Simulation summary

| compound | case | functional | remark | result |
|---|---|---|---|---|
| α-quartz SiO2(0001) slab at a geminal hydroxyl coverage of 9.7 OH/nm² | etch step (*O)2Si(OH)2 + H2O(g) → (*O)Si(OH)3 + *OH (H2O breaking the Si-O back bond, with a neighbouring group of the surface as the proton's relay), 1.44 nm² cell | r²SCAN+rVV10 | - | pre-reaction highest occupied energy level of the slab with respect to vacuum -8.38 eV; position of the slab's lowest empty level prior to reaction, with the vacuum level set to zero -1.92 eV; Δμz per cell (TS − initial surface, z pointing out of the surface) 0.00 e Å |
| Si(111) with top-site H termination (one H per top Si atom) and 0.9 Cl per nm² substituted for H | 1.15 nm² cell | HSE06//r²SCAN+rVV10 | r2SCAN+rVV10 missed its lab check on level shifts | highest occupied energy level of the slab with respect to vacuum -5.37 eV; vacuum-aligned CBM energy of the slab -3.66 eV |